PBEsol run on CuAg (P-6m2), on the lattice of PdAg finished: product of resistivity and electron mean free path in the ab plane = 7.484 10⁻¹⁶ Ω m², c-axis resistivity scaling figure of merit (ρ_0λ) = 8.914 10⁻¹⁶ Ω m²